Computed values

Calculations on the (110) surface of TaPd (P4/mmm) (3.9 Å film) with AM05 (remark: doubtful: it includes the strain energy of another functional's geometry) yield a surface energy of 2.63 J/m2.

With HSE06 hybrid DFT, we obtain for a Ni4Rh(110) slab (I4/m, No. 87) (slab thickness = 11.9 Å) (remark: doubtful: it includes the strain energy of another functional's geometry) a surface energy of 1.57 J/m2.

With DFT (PBEsol), we obtain for a C3Nb2VW(11-20) slab (R3m, No. 160) (slab thickness = 7.7 Å) a surface energy of 3.23 J/m2.

With r²SCAN+D3(BJ)+SOC, we obtain for an ordered Zr0.6Ti0.4N(010) slab (Immm, No. 71) (slab thickness = 8.9 Å) a surface energy of 1.91 J/m2.

With r2SCAN meta-GGA, we obtain for the (110) surface of ZrCu2Ga (Fm-3m) (6.5 Å film) a surface energy of 1.72 J/m2.

Calculations on a CoNiRu2(11-20) slab (R-3m, No. 166) (slab thickness = 6.5 Å) with DFT (PBEsol) yield a surface energy of 2.95 J/m2.

With MACE-MPA-0+D3(BJ) (machine-learned potential), we obtain for the (010) surface of Ba5Bi2O2 (C2/m) (5.5 Å film) a surface energy of 0.40 J/m2.

With HISS, we obtain for a MoN3Ta2(11-20) slab (P-6m2, No. 187) (slab thickness = 5.8 Å) (remark: doubtful: it includes the strain energy of another functional's geometry) a surface energy of 2.96 J/m2.

With r²SCAN+D3(BJ)-ATM, we obtain for a Ca6OSn2(0001) slab (P-3m1, No. 164) (slab thickness = 11.3 Å) a surface energy of 0.94 J/m2.

Calculations on a K2PtSb2(100) slab (Cmcm, No. 63) (slab thickness = 10.3 Å) with PET-OMat-S (machine-learned potential) yield a surface energy of 0.19 J/m2.

Calculations on the (110) surface of MgTi4Rh5 (P4/mmm) (4.4 Å film) with r²SCAN+SOC (remark: doubtful: it includes the strain energy of another functional's geometry) yield a surface energy of 1.75 J/m2.

Calculations on an Al3Hf2Ti(10-10) slab (P6_3/mmc, No. 194) (slab thickness = 13.9 Å) with r2SCAN meta-GGA yield a surface energy of 1.81 J/m2.

With PET-OMAD-S (machine-learned potential), we obtain for a BiScSe3(010) slab (P2_1/m, No. 11) (slab thickness = 5.9 Å) a surface energy of 0.68 J/m2.

With MACE-MPA-0 (machine-learned potential), we obtain for an ordered Cs0.2Rb0.8F(010) slab (C2/m, No. 12) (slab thickness = 6.0 Å) a surface energy of 0.38 J/m2.

Calculations on a La2MgY(110) slab (P4mm, No. 99) (slab thickness = 10.4 Å) with SevenNet-0 (machine-learned potential) yield a surface energy of 0.49 J/m2.

With vdW-DF3-opt1, we obtain for the (110) surface of TaCu (P4/nmm) (7.9 Å film) (remark: doubtful: it includes the strain energy of another functional's geometry) a surface energy of 2.43 J/m2.